{"compound": "tantalum zirconium nitride (Ta₂ZrN₃)", "space_group": "P-62c, hexagonal", "method": "r²SCAN-L", "heat of formation [eV atom⁻¹]": -1.43}
{"compound": "Nb₃Pd₂ intermetallic", "space_group": "I4/mmm, tetragonal", "method": "DFT (LDA)", "remark": "doubtful: it includes the strain energy of another functional's geometry", "heat of formation [eV atom⁻¹]": -0.27}
{"compound": "Sr₃CaN₂Br₂", "space_group": "R-3m, rhombohedral", "method": "r²SCAN+D3(BJ)", "remark": "doubtful: it includes the strain energy of another functional's geometry", "heat of formation [eV atom⁻¹]": -1.59}
{"compound": "Si5C3Ge2", "space_group": "I-4m2", "method": "DFT-r2SCAN", "heat of formation [eV atom⁻¹]": 0.18}
{"compound": "Mg2Cd3SSe4", "space_group": "R3m", "method": "PET-MAD-S 1.6 (machine-learned potential)", "heat of formation [eV atom⁻¹]": -1.07}
{"compound": "silver aluminum oxide (AgAlO₂)", "space_group": "P6₃/mmc, hexagonal", "method": "DFT-HSE06", "remark": "doubtful: it includes the strain energy of another functional's geometry", "heat of formation [eV atom⁻¹]": -2.07}
{"compound": "MgZnSeTe", "space_group": "R3m, rhombohedral", "method": "PBEsol+D3", "remark": "doubtful: it includes the strain energy of another functional's geometry", "heat of formation [eV atom⁻¹]": -0.76}
{"compound": "HfPtPdCu intermetallic", "space_group": "I-4m2, tetragonal", "method": "r²SCAN+rVV10", "heat of formation [eV atom⁻¹]": -0.80}
{"compound": "YSc₂AlInN₅", "space_group": "Cm, monoclinic", "method": "DFT (LDA)", "remark": "doubtful: it includes the strain energy of another functional's geometry", "heat of formation [eV atom⁻¹]": -1.60}
{"compound": "Y2PdSn3", "space_group": "Cm", "method": "vdW-DF3-opt1", "remark": "doubtful: it includes the strain energy of another functional's geometry", "heat of formation [eV atom⁻¹]": -0.74}
{"compound": "GeSi₅C₆", "space_group": "R3, rhombohedral", "method": "MS1", "heat of formation [eV atom⁻¹]": -0.15}
{"compound": "CsRbK₂CdAs₂", "space_group": "R3m, rhombohedral", "method": "MACE-MPA-0 (machine-learned potential)", "heat of formation [eV atom⁻¹]": -0.40}